Computed values

formula	symmetry	case	method	remark	²⁷Al Fermi contact coupling A$_{iso}$ [MHz]	²⁷Al anisotropic hyperfine constant b (A∥ = a + 2b) [MHz]
α-Al$_{2}$O$_{3}$	R$\bar{3}$c	$\mathrm{La_{Al}}$-$\mathrm{Cl_{O}}$ complex, charge 0, spin 1/2, about C1 symmetry, nucleus: Al with 6 O at 1.85 to 2.11 Å, 2.95 Å from the atom with the most spin	HSE06	this charge is never the stable one; the isotropic part lacks core polarization	543	15.3